Computed values

With PET-OMat-S (machine-learned potential), we obtain for Al substituting for Zn (site 2 of 2) in MgRh5Zn4 (P4/mmm) (1 in 16) a substitutional energy of -1.7 eV.
With HSE06, we obtain for Cr on the Al site (CrAl) (next to 9 Al and 3 Mn) in rhombohedral Al8Mn5 (1 out of 16) (remark: doubtful) a substitutional energy of -0.4 eV.
With PET-OMat-S (machine-learned potential), we obtain for Se substituting for Be in BeO (P42/mnm) (1 in 16) a substitutional energy of 9.7 eV.
Calculations on Pb on the In site (PbIn) (site 2 of 2) in rhombohedral Br6In2KSc (R3, #146) (1 out of 6) with PBEsol yield a substitutional energy of 1.1 eV.